DFT results

We ran optB86b-vdW on r2SCAN geometries on Sn diffusion by exchange with a vacancy in ditungsten carbide [P-31m] (W sublattice, paired with V_W, rich limits at the elemental references or the onset of spontaneous vacancy formation, other compounds not considered) (remark: the same calculation in r2SCAN missed its lab check; diffusion in real samples may be far faster) and found that its activation energy of diffusion with equilibrium vacancies, W-rich is 3.99 eV and its activation energy of diffusion with equilibrium vacancies, C-rich is 3.91 eV.